Computed values

BiIn₂Ni₂ (P3m1, #156) | AM05 | DOS within ~0.4 eV of E_F 0.511 states/eV per atom
Zr₄CaSr₃O₁₂ (Pm, #6) | MS0 | conduction-band effective mass 0.73 m_0
CdBr2 (P63mc), sheet, 1 layer | HSE12s | conduction-band effective mass 0.36 m_0
FeMnB₂ (Amm2, #38) | PBEsol | K_0 292 GPa
Al₂TeSe₄ (I4/m, #87) | r²SCAN | C33 86.74 GPa | C44 20.03 GPa | Poisson's ratio (Voigt–Reuss–Hill average) 0.127 | aggregate compressional wave velocity V_P 3.382 km/s | aggregate shear-wave velocity V_S 2.211 km/s | Debye characteristic temperature from elastic data 240.8 K
(100)-oriented NbYSi surface (I4/mmm, #139), 7.9 Å film | vdW-DF2 | WF 3.14 eV
(010)-oriented Sn₂Pb₃S₂Te₃ surface (Cm, #8), 8.7 Å film | LDA (remark: doubtful: it includes the strain energy of another functional's geometry) | surface energy per unit area 0.38 J/m^2
LiGaS2 (I-42d) | mBJ | median energy of optical excitations 7.911 eV
SnAl₃Cu₁₂ (P-6m2, #187) | r²SCAN | ΔH_f -0.12 eV per atom
Zn₂GeSiN₄ (Pm, #6), neutral N_{Zn} (4-fold site), 32-atom cell | OFR2 | net μ_spin per cell 1 Bohr magnetons | maximum spin magnetic moment on a single atom 0.429 Bohr magnetons
Li₂MgSiSe₄ (I-42m, #121) | LDA | cell volume per atom 22.3 Å3/atom
A15 AlNb₃ (Pm-3n, #223), Cd_{Nb}, 1 in 24 | PBEsol | substitution energy E_sub 0.32 eV
Ga6Al2P3As5 (Pm), neutral P vacancy (site 2 of 3), 32-atom cell, from the pure elements | HSE06 (remark: doubtful: it includes the strain energy of another functional's geometry) | energy of formation 3.83 eV
Ba2CaPd3Bi4 (P-4m2), neutral Bi vacancy (site 3 of 3), 30-atom cell, from the pure elements | HSE06 (remark: doubtful: it includes the strain energy of another functional's geometry) | energy of formation 1.55 eV
Sn₂SiGe₄C (Pm, #6) | N12 | ΔH_f 0.35 eV per atom
CrPt6Sb (P4/mmm), neutral Cr vacancy, 32-atom cell | HISS | DOS within ~0.4 eV of E_F 0.314 states/eV per atom | electron spin polarization in an energy window around E_F -1.53 % | net μ_spin per cell 16.94 Bohr magnetons | maximum spin magnetic moment on a single atom 3.518 Bohr magnetons
Cd2OS (Cmc21), neutral S vacancy, 32-atom cell | DD-RSH-CAM | calculated width of the largest electronic gap close to E_F 1.992 eV | calculated highest occupied to lowest unoccupied eigenvalue gap 1.992 eV
BaB₂PbO₆ (R-3, #148), P_{O}, 1 in 24 | r2SCAN0 | calculated width of the largest electronic gap close to E_F 3.693 eV | calculated highest occupied to lowest unoccupied eigenvalue gap 3.693 eV | net μ_spin per cell 1 Bohr magnetons | maximum spin magnetic moment on a single atom 0.407 Bohr magnetons
Ta6Re6S23Cl (P1) | HSE06+D3(BJ) | DOS within ~0.4 eV of E_F 0.153 states/eV per atom
CoIr₄, thin (0001)-oriented layer, about 11 Å thick ({111} on the underlying cubic axes) | LDA+SOC | DOS within ~0.2 eV of E_F 1.308 states/eV per atom | maximum spin magnetic moment on a single atom 1.333 Bohr magnetons | magnitude of the largest atomic orbital magnetic moment 0.089 Bohr magnetons
(10-11)-oriented AlB2-type YSi₂ surface, 13.1 Å film | HISS | WF 4.08 eV; vs observed: YSi2 (phase not stated): work function = 3.48 eV (thermionic emission)
CuPd₂Zr (Pmmn, #59) | HISS+SOC | DOS within ~0.2 eV of E_F 0.307 states/eV per atom
Y₃O (P6₃22, #182), neutral Nᵢ, 24-atom cell, Y-rich | PBEsol | energy of formation -3.32 eV
ScNi2Cu4 (I4/mmm), (101) surface, 7.4 Å film | r²SCAN | DOS within ~0.2 eV of E_F 0.641 states/eV per atom
TiIn₃Sc₃Se₈ (R-3m, #166), P_{Se} (next to 2 Sc and 1 Ti), 12.5% P | HSE06 | calculated highest occupied to lowest unoccupied eigenvalue gap 0.000 eV
Sc₄BBrCl₄ (C2/m, #12), neutral V_{Sc} (next to 1 B and 5 Cl), 30-atom cell, from the pure elements | PBEsol | energy of formation 2.04 eV
Sn₂Ag₂Au₃ (C2/m, #12) | PBEsol | shortest interatomic contact 2.794 Å
rhombohedral GaLaO₃ (R-3c, #167) | HSE06 | calculated width of the largest electronic gap close to E_F 5.471 eV | calculated highest occupied to lowest unoccupied eigenvalue gap 5.471 eV; vs observed: GaLaO3 (orthorhombic perovskite, Pnma): band gap = 4.4 eV
Sr2Ti2Bi2OF2 (I4/mmm), (100) surface, 4.1 Å film | r2SCAN+SOC | surface energy per unit area 0.82 J/m^2
(100)-oriented PbO₂ surface (Pnma, #62), 4.1 Å film | PBEsol | calculated E_g (direct) 0.469 eV
In2Al2PAs3 (P3m1), (11-20) surface, 6.2 Å film | PBEsol | IP 5.37 eV
BiTlSSe (R3m, #160), Pb_{Tl}, 1 in 7 | PBEsol | calculated highest occupied to lowest unoccupied eigenvalue gap 0.000 eV